Simulation summary

BaZrPb2O6 in P4mm was studied in optPBE-vdW, where its CBM effective mass equals 0.21 m_0.
C8H6N2O2S4 in P-1 (at 1.5 GPa) was studied in HSE06+D3, where its CBM effective mass equals 0.87 m_0.
Within r2SCAN, SnPb3STe3 in P3m1 (remark: doubtful: this method may have relaxed the cell to another structure than the given one) is found to have a CBM effective mass of 0.90 m_0.
RbNiO6I in P312 was studied in LDA+U, where its CBM effective mass equals 2.02 m_0.
Within PBEsol, HgSnSe in R3m is found to have a CBM effective mass of 0.37 m_0.
Within r²SCAN+D3(BJ), CIN in P4/nmm is found to have a CBM effective mass of 1.22 m_0.
Sc5GaN6 in C2/m (+1% biaxial strain in the (001) plane) was studied in PBEsol (remark: doubtful), where its CBM effective mass equals 0.28 m_0.
ZrGeO4 in C2/m was studied in SCAN, where its CBM effective mass equals 0.57 m_0.
Cs2AgBiCl6 double perovskite in Fm-3m was studied in PBEsol, where its CBM effective mass equals 0.37 m_0.
alpha-alane (AlH3) (10 GPa) was studied in WC, where its CBM effective mass equals 0.33 m_0.
Ti2SnHfS8 in P3m1 was studied in LDA (remark: doubtful: the gap is so narrow that the bands may be inverted), where its CBM effective mass equals 0.79 m_0.
Within r²SCAN+D3(BJ), C16H20S2 in P-1 (remark: doubtful) is found to have a CBM effective mass of 2.71 m_0.
In2Al3AsP4 in R3m (+1.6% equibiaxial strain in (0001), other strain components zero) was studied in r2SCAN, where its CBM effective mass equals 0.37 m_0.
Within rVV10, C8H12P4 in P-1 is found to have a CBM effective mass of 1.65 m_0.
Within LDA+U, SrTiP2O8 in P-3m1 is found to have a CBM effective mass of 1.04 m_0.
Within PBEsol, AgTaO3 in C2/m (6 GPa) is found to have a CBM effective mass of 0.50 m_0.
Within r²SCAN+D3(BJ), C9H9ClO3 in P2_1 (0.5 GPa) (remark: doubtful) is found to have a CBM effective mass of 6.05 m_0.
Cd5HgS3Te3 in Cm (+1.6% equibiaxial strain in (001)) was studied in r2SCAN, where its CBM effective mass equals 0.09 m_0.
Within mBJ, CS2 in P4_2/mnm (remark: doubtful) is found to have a CBM effective mass of 1.77 m_0.
K5AgO2Te in P4/mmm was studied in HSE06 (remark: doubtful), where its CBM effective mass equals 0.60 m_0.
In experiments on unstrained BaO (phase not stated), the electron mass is 0.59 m_e (600 K, Hall mobility). BaO in Pm-3m (on the lattice of SrO) was studied in HSE06, where its CBM effective mass equals 0.40 m_0.
GeH3Br in Cmc2_1 was studied in GLLB-SC, where its CBM effective mass equals 0.63 m_0.
Within SCAN, Pb2B2SiO7 in P-42_1m (fixed Ca2B2SiO7 cell) is found to have a CBM effective mass of 0.36 m_0.
Within PBEsol, Cs4TaV3N8 in P-4m2 (on the lattice of Cs4TaNb3N8) is found to have a CBM effective mass of 0.28 m_0.